DFT results

[r2SCAN] tetragonal CoFePt₂ (P4/mmm) (remark: not the ground state; doubtful: it includes the strain energy of another functional's geometry): energy of formation = -0.2 eV per atom
[PBE] orthorhombic KYCrO₃ (Imm2) (remark: not the ground state; doubtful: it includes the strain energy of another functional's geometry): energy of formation = -2.1 eV per atom
[SevenNet-l3i5 (machine-learned potential)] TaSi3C2Ge2 (Cmm2), at 5 GPa: volume = 15 Å³ per atom
[PET-MAD-S 1.6 (machine-learned potential)] rhombohedral Sc₆InN₇ (R-3m) (remark: without LO-TO splitting): top optical phonon = 675 cm⁻¹